DFT results

gaseous TiF(OH)2, name: fluorodihydroxotitanium | ωB97M-V//ωB97X-D3(BJ) | ΔE_relax (cation, neutral geometry → cation geometry) -0.38 eV | energy of the relaxed anion relative to the anion at the neutral geometry -0.19 eV
gaseous Ru(PhEt)(dmbd), name: (2,3-dimethylbutadiene)(ethylbenzene)ruthenium | ωB97M-V//ωB97X-D3(BJ) | ΔE_relax (cation, neutral geometry → cation geometry) -0.62 eV
gaseous TaCl2Br3, name: tribromodichlorotantalum | ωB97M-V//ωB97X-D3(BJ) | energy of the rearranged cation relative to the cation at the neutral geometry -0.97 eV | energy of the relaxed anion relative to the anion at the neutral geometry -0.24 eV
gaseous Ni(allyl), name: (allyl)nickel | ωB97M-V//ωB97X-D3(BJ) (remark: spin-contaminated) | ΔE_relax (cation, neutral geometry → cation geometry) -0.20 eV